DFT results

RPBE ΔSCF on r²SCAN+rVV10 geometries gives a W atom (in Cl4W; bonded to 4 Cl, and to 4 Cu of the surface) of the adsorbed product of the step WCl5 → WCl4* + Cl* on clean Cu(111) surface (surface coverage 1.14 nm⁻²) (remark: not checked against measurements; may be in another magnetic state; the product may have lower forms; less sure for a transition metal in a compound) an E<sub>B</sub>(W 4f7/2) + Φ(adsorbate-free surface) − E<sub>B</sub>(W 4f7/2 of W bonded to 6 F in gas-phase WF<sub>6</sub>) of -8.95 eV.

PBEsol ΔSCF on r²SCAN+rVV10 geometries predicts that a W atom (in F5W; bonded to 5 F, and to N and O of the surface) of reacted WF6 (split into F5H2NW (with NH2 from the slab, on Hf and O) and F (on Hf)) on amine-functionalized monoclinic HfO<sub>2</sub>(001) bearing 3.8 bridging NH<sub>2</sub> and 3.8 bridging OH groups per square nanometer (surface coverage 0.95 nm⁻²) (remark: not checked against measurements; the surface is metastable, as it has a lower form; other products may be lower; less sure, as electrons probably drifted into a level that the hole pulls down; less sure for a transition metal in a compound) has a XPS chemical shift of W 4f7/2 vs. W bonded to 6 F in WF<sub>6</sub>(g) of -4.38 eV.